When a complex of an interstitial lithium atom and titanium replacing hafnium in monoclinic hafnium(IV) oxide (P21/c, No. 14) (charge 0, spin 1/2, about C1 symmetry, nucleus: Hf with 7 O at 2.04 to 2.25 Å, 3.37 Å from the atom with the most spin) is calculated with r2SCAN on HSE06 geometries, the net spin on the atom (in its Voronoi cell) is 0.004 electrons.

When In on Si's site next to S on Si's site in diamond cubic Si (Fd-3m) (charge 0, spin 1/2, about C3v symmetry, nucleus: Si with 4 Si at 2.35 to 2.36 Å, 5.86 Å from the atom with the most spin, mean of 3 alike) is calculated with r2SCAN on HSE06 geometries (remark: probably depends on the cell's size), the net spin on the atom (in its Voronoi cell) is 0.005 electrons.

We ran r2SCAN on HSE06 geometries on Bi on Hf's site in HfSiO4 (I41/amd) (charge 0, spin 1/2, about D2d symmetry, nucleus: O with 1 Si at 1.62 Å and 2 Hf at 2.09 to 2.29 Å, 4.57 Å from the atom with the most spin, mean of 4 alike) and found that its net spin on the atom (in its Voronoi cell) is 0.018 electrons.

When a complex of a hafnium-site vacancy and tungsten replacing hafnium in ordered Hf0.5Zr0.5O2 (Pc, No. 7) (polar orthorhombic phase, Hf and Zr in alternate (001) planes, charge -3, spin 1/2, about C1 symmetry, nucleus: W with 7 O at 1.82 to 2.32 Å, part of the defect and with the most spin) is calculated with PBEsol on HSE06 geometries, the net spin on the atom (in its Voronoi cell) is 0.657 electrons.

We ran PBEsol on HSE06 geometries on nickel replacing titanium in anatase titanium(IV) oxide (I41/amd, No. 141) (charge +1, spin 1/2, about Cs symmetry, nucleus: Ni with 6 O at 1.84 to 1.88 Å, part of the defect, 1.84 Å from the atom with the most spin) (remark: a lower, rearranged state exists) and found that its net spin on the atom (in its Voronoi cell) is 0.080 electrons.

When a complex of silicon replacing boron and oxygen replacing nitrogen in hexagonal boron nitride (at the measured lattice, charge +1, spin 1/2, about Cs symmetry, nucleus: Si with 2 N at 1.68 Å and 1 O at 1.75 Å, part of the defect and with the most spin) is calculated with DFT-HSE06, the net spin on the atom (in its Voronoi cell) is 0.582 electrons, the net s spin on the atom (in its PAW sphere) is 0.119 electrons, the net p spin on the atom (in its PAW sphere) is 0.178 electrons and the net d spin on the atom (in its PAW sphere) is 0.010 electrons.

When silver replacing silicon in 3C-carborundum (F-43m, No. 216) (3C polytype, charge 0, spin 3/2, about Td symmetry, nucleus: Si with 4 C at 1.89 Å, 4.36 Å from the atom with the most spin, mean of 6 alike) is calculated with DFT-HSE06, the net spin on the atom (in its Voronoi cell) is 0.000 electrons.

When a complex of an interstitial hydrogen atom and gallium replacing silicon in zincblende Si0.5Ge0.5 (F-43m, No. 216) (an ordered alloy, charge -1, spin 1/2, about Cs symmetry, nucleus: Si with 4 Ge at 2.38 to 2.40 Å, 8.23 Å from the atom with the most spin) is calculated with PBEsol on HSE06 geometries (remark: this charge is never the stable one; probably depends on the cell's size), the net spin on the atom (in its Voronoi cell) is 0.009 electrons.

When a complex of nitrogen replacing oxygen and nitrogen replacing oxygen in hexagonal lanthanum sesquioxide (P-3m1, No. 164) (charge +1, spin 1/2, on the O site with 6 La at a mean 2.73 Å and the O site with 4 La at a mean 2.39 Å, about Cs symmetry, nucleus: La with 6 O at 2.33 to 2.73 Å and 1 N at 2.91 Å, 2.91 Å from the atom with the most spin, mean of 2 alike) is calculated with DFT-HSE06 (remark: this charge is never the stable one), the net spin on the atom (in its Voronoi cell) is 0.005 electrons, the net d spin on the atom (in its PAW sphere) is 0.001 electrons and the net f spin on the atom (in its PAW sphere) is 0.002 electrons.

When yttrium replacing zirconium in monoclinic zirconium(IV) oxide (P21/c, No. 14) (charge +1, spin 1, about C1 symmetry, nucleus: Zr with 7 O at 2.09 to 2.17 Å, 2.17 Å from the atom with the most spin) is calculated with r2SCAN on HSE06 geometries (remark: a lower, rearranged state exists), the net spin on the atom (in its Voronoi cell) is -0.032 electrons.

When calcium replacing tin in rutile tin(IV) oxide (P42/mnm, No. 136) (charge +1, spin 3/2, about Cs symmetry, nucleus: Sn with 6 O at 1.99 to 2.15 Å, 2.15 Å from the atom with the most spin) is calculated with PBEsol on HSE06 geometries (remark: the ground state is unsure; not a gapped ground state in this method), the net spin on the atom (in its Voronoi cell) is -0.007 electrons.